Computed values

[r2SCAN] Lu2UO6 (Immm): volume per atom = 12.0 Å3/atom
[HSE06] SrCd2As2 (#164): calculated band-gap energy = 0.87 eV